We ran r2SCAN on YMgAuO3 [R-3m] and found that its cell volume per atom is 15 Å3/atom.

When PbCu<sub>2</sub>PtO<sub>4</sub> [I4mm, #107] is calculated with r²SCAN+U, the maximum local moment m<sub>max</sub> is 0.59 Bohr magnetons, the μ_0M_s is 0.00 T and the energy change from FM to the most stable non-FM ordering is -89 meV per magnetic atom.

When RuOs<sub>3</sub>O<sub>8</sub> [Immm, #71] is calculated with r2SCAN, the formation energy per atom is -1.1 eV atom⁻¹.

We ran r2SCAN on BaMgGeTe<sub>4</sub> [I-4, #82] and found that its ion-clamped dielectric constant (r²SCAN) is 6.92.

We ran r²SCAN+rVV10 on NbVS3 [P-3] and found that its theoretical density is 4.60 g/cm³, its decomposition energy (negative if stable) is 6 meV/atom, its cohesive energy (E<sub>coh</sub>) is 5.55 eV atom⁻¹ and its Fermi-level density of states is 0.13 per eV per atom.

We ran r2SCAN on BaAuInO<sub>4</sub> [P-4, #81] and found that its formation energy per atom is -1.6 eV atom⁻¹.

When Cu2ZnAs2S3 [Amm2] is calculated with r2SCAN, the B<sub>0</sub> is 75 GPa.

When AlBSF<sub>4</sub> [Fmm2, #42] is calculated with r²SCAN+rVV10, the cell volume per atom is 14 Å3/atom.

When InTiN<sub>2</sub> [P4/nmm, #129] is calculated with r2SCAN, the cell volume per atom is 16 Å3/atom.

We ran r2SCAN on HfNb2O5 [P-1] and found that its theoretical density is 6.56 g/cm³, its decomposition energy (negative if stable) is 47 meV/atom, its cohesive energy (E<sub>coh</sub>) is 7.18 eV atom⁻¹ and its Fermi-level density of states is 0.16 per eV per atom.

When ScFe<sub>4</sub>B [P6/mmm, #191] is calculated with r2SCAN, the B<sub>0</sub> is 162 GPa.

When NdFeC<sub>2</sub> [Cc, #9] (double counting: fixed, kelvin: 600) is calculated with PBEsol+DMFT at 600 K with a fixed double counting (remark: 4f levels left out), the magnetic-ion contribution to the states at the poorer edge of the DMFT gap (0 if there is no gap or a wide band sets it) is 0.00 %.

We ran r²SCAN+rVV10 on CoGaNbS4 [Pc] and found that its theoretical density is 4.34 g/cm³, its decomposition energy (negative if stable) is 48 meV/atom and its cohesive energy (E<sub>coh</sub>) is 4.78 eV atom⁻¹.

When RbK3Na2Al2H12 [Pn-3m] is calculated with HSE06, the calculated E<sub>gap</sub> is 3.4 eV.

When SrIn<sub>2</sub>WTe<sub>6</sub> [P-1, #2] is calculated with r2SCAN, the theoretical density is 5.04 g/cm³, the decomposition energy (negative if stable) is 49 meV/atom, the cohesive energy (E<sub>coh</sub>) is 3.45 eV atom⁻¹ and the Fermi-level density of states is 0.08 per eV per atom.

We ran r2SCAN on the (101) surface of NaCaBiO4 [Pnma] (remark: may be polar) and found that its surface energy γ is 0.9 J/m^2.

When YBiO4 [P2/c] is calculated with r2SCAN, the net magnetic moment μ is 0.0 μ_B/atom.

When VPd6Ga [P4/mmm] (double counting: fixed, bands: pbesol, kelvin: 600) is calculated with PBEsol+DMFT at 600 K with a fixed double counting, paramagnetic, the E<sub>g</sub> (DMFT, paramagnetic) is 0.0 eV, the DMFT mass renormalization is 1.88, the Sommerfeld parameter γ per f.u. in dynamical mean-field theory (DMFT) is 30.0 mJ/(mol K²), the largest long-time local moment (z component, paramagnetic DMFT) is 1.10 Bohr magnetons and the maximum root-mean-square z component of the instantaneous local moment in DMFT is 2.15 Bohr magnetons.

When HfTi<sub>2</sub>Ge<sub>3</sub>F<sub>18</sub> [P-1, #2] is calculated with r2SCAN, the theoretical density is 3.26 g/cm³, the decomposition energy (negative if stable) is 39 meV/atom and the cohesive energy (E<sub>coh</sub>) is 4.93 eV atom⁻¹.

We ran r²SCAN+U on Li<sub>2</sub>V<sub>3</sub>O<sub>5</sub> [P4<sub>1</sub>, #76] and found that its theoretical density is 4.54 g/cm³ and its decomposition energy (negative if stable) is 0 meV/atom.

When the Fe<sub>5</sub>Co<sub>3</sub>Al<sub>20</sub>(001) surface [Amm2, #38] is calculated with r2SCAN, the surface energy γ is 1.6 J/m^2.

When Co<sub>3</sub>Cu<sub>5</sub> [R-3m, #166] (double counting: fixed, bands: pbesol, kelvin: 600) is calculated with PBEsol+DMFT at 600 K with a fixed double counting, paramagnetic, the E<sub>g</sub> (DMFT, paramagnetic) is 0.0 eV, the DMFT mass renormalization is 1.93, the Sommerfeld parameter γ per f.u. in dynamical mean-field theory (DMFT) is 49.6 mJ/(mol K²), the largest long-time local moment (z component, paramagnetic DMFT) is 0.73 Bohr magnetons and the maximum root-mean-square z component of the instantaneous local moment in DMFT is 1.60 Bohr magnetons.

When Ca5GeP2 [C2/c] is calculated with r2SCAN, the cell volume per atom is 27 Å3/atom.

We ran r2SCAN on Co<sub>6</sub>ZnAl [P4/mmm, #123] and found that its cell volume per atom is 11 Å3/atom.

When InGaS<sub>3</sub> [P6<sub>1</sub>, #169] is calculated with the Wannier-Mott model (on r²SCAN's masses and permittivity) (remark: by the Wannier-Mott model), the calculated exciton binding energy included in the optical gap is 0.10 eV.

We ran HSE06 with spin-orbit coupling on CdTe [P4<sub>2</sub>/mnm, #136] and found that its minimum direct gap minus fundamental gap from HSE06 with spin-orbit coupling is 0.00 eV and its E<sub>g</sub>(HSE06) − E<sub>g</sub>(HSE06+SOC) is 0.30 eV.

When MoRu<sub>40</sub>Si<sub>39</sub> [I4/m, #87] is calculated with r2SCAN, the cell volume per atom is 12 Å3/atom.

We ran LDA on Ni<sub>3</sub>PdPtCu<sub>3</sub> [P4mm, #99] and found that its formation energy per atom is 0.0 eV atom⁻¹.

When the MnCoGe<sub>4</sub>(110) surface [I4/m, #87] is calculated with r2SCAN, the surface energy γ is 0.8 J/m^2.

We ran r²SCAN+rVV10 on La2Sn2O5 [P21/m] and found that its formation energy per atom is -2.7 eV atom⁻¹.

We ran r²SCAN+rVV10 on PmTaBr<sub>8</sub> [P-1, #2] and found that its theoretical density is 4.81 g/cm³ and its decomposition energy (negative if stable) is 22 meV/atom.

We ran r2SCAN on the Mn<sub>3</sub>Co<sub>2</sub>Si(111) surface [Fd-3m, #227] and found that its surface energy γ is 2.1 J/m^2.